First-principles data

Q: What does r²SCAN give for Y$_2$Ni$_2$Pt$_5$Ga [P4/mbm, tetragonal]?
A: The V$_{zz}$(Ga) is -2.05 ×10²¹ V/m², the EFG asymmetry (Ga) is 0.00, the abs(C$_Q$) for Ga is 8.46 MHz and the highest Ga NQR frequency is 4.23 MHz.